Al3Ir in P63/mmc, interstitial Al by PBEsol + transition-state theory with r2SCAN vibrations (remark: the same calculation in r2SCAN missed its lab check on diffusion in compounds; may depend on the cell's size; may not be converged with the cell's size; the crystal distorts easily, so it may depend on the cell; an unusually large prefactor, for which the harmonic approximation is untested) => log10 of the defect's own diffusion coefficient in cm²/s at 300 °C (along c) -10.3
Pt adatom on Al/Pt-terminated fluorite PtAl2(110), unreconstructed surface by PBEsol + transition-state theory with r2SCAN vibrations (remark: the same calculation in r2SCAN missed its lab check on pure metals' adatoms; this ideal face wouldn't be stable in equilibrium) => log10 of the defect's own diffusion coefficient in cm²/s at 300 °C (along [-110]) -19.9
Si adatom on the ThSi2-type LaSi2(112) surface with Si termination, bulk-terminated, minimum-surface-energy termination by r2SCAN + transition-state theory with r2SCAN vibrations (remark: this method missed its lab check on pure metals' adatoms; a lower path may exist; this ideal face wouldn't be stable in equilibrium) => log10 of the defect's own diffusion coefficient in cm²/s at 300 °C (along [-110]) -14.3
Ni2Si in Pnma, nickel vacancy (V_Ni) by PBEsol + transition-state theory with r2SCAN vibrations (remark: the same calculation in r2SCAN missed its lab check on diffusion in compounds) => log10 of the defect's own diffusion coefficient in cm²/s at 300 °C (along c) -11.7